## W(100) without adsorbates, one impact of a neutral 8 eV He atom, incidence ⊥ surface, top-layer W 0.53 Å off the incident axis, another W 1.73 Å off it at depth 1.5 Å, slab T = 0 K, depth from the top host atom (+ below, − above)
r2SCAN molecular dynamics results
remark: one trajectory, not a mean
net potential-energy increase ΔEp after 0.7 fs: 0.02 eV
net potential-energy increase ΔEp after 4 fs: 0.09 eV
net potential-energy increase ΔEp after 7.3 fs: 0.24 eV
net potential-energy increase ΔEp after 10.7 fs: 1.33 eV
net potential-energy increase ΔEp after 13.8 fs: 6.87 eV
net potential-energy increase ΔEp after 16.5 fs: 2.92 eV

## Pt(111) without adsorbates, one impact of a neutral 6.8 eV Xe atom, incident angle 45° (0° = normal), undeflected path 1.84 Å from one Pt and 1.91 Å from a second, both in the top layer, sample at 0 K, depths referenced to the topmost host atom, negative outward
r2SCAN molecular dynamics results
remark: one trajectory, not a mean
net potential-energy increase ΔEp after 113 fs: 2.10 eV
net potential-energy increase ΔEp after 134.2 fs: 1.88 eV
net potential-energy increase ΔEp after 189.1 fs: 1.74 eV
net potential-energy increase ΔEp after 242.4 fs: 1.70 eV
net potential-energy increase ΔEp after 295.2 fs: 1.56 eV
net potential-energy increase ΔEp after 348.2 fs: 0.90 eV